DFT results

rVV10 predicts that a two-dimensional structure of GeS2Sb2Te2 (remark: doubtful) has an electron effective mass of 0.12 electron masses.

rev-vdW-DF2 gives PbSe4SiZn (I-4) an electron effective mass of 0.65 electron masses.

DFT (LDA) predicts that ordered WS1.5Se0.5 (P3m1) (remark: doubtful) has an electron effective mass of 0.46 electron masses.

rev-vdW-DF2 gives ordered MoS0.25Se1.75 (Pm) (+1.2% uniaxial deformation along [100]) (remark: doubtful) an electron effective mass of 0.67 electron masses.

DFT-PBEsol predicts that HfO6Zr2 (P-3m1) has an electron effective mass of 0.83 electron masses.

DFT-r2SCAN predicts that Ge2HfN8Si3 (C2) (-2% equibiaxial strain in (001)) has an electron effective mass of 0.46 electron masses.

DFT-PBE gives ordered Mg0.5Zn0.5S0.5Se0.5 (P3m1) an electron effective mass of 0.17 electron masses.

DFT-r2SCAN gives ordered Sc0.5Al0.5N (P-4m2) an electron effective mass of 0.62 electron masses.